First-principles data

Silicon-site vanadium next to carbon-site chlorine in 4H-silicon carbide (4H polytype, charge -1, spin 3/2, on the hexagonal site of C and the hexagonal site of Si, about Cs symmetry) was studied in PBEsol on HSE06 geometries, where its total net spin on carbon atoms equals 0.29 electrons, its total net spin on chlorine atoms equals 0.12 electrons, its total net spin on silicon atoms equals 0.49 electrons and its total net spin on vanadium atoms equals 2.10 electrons.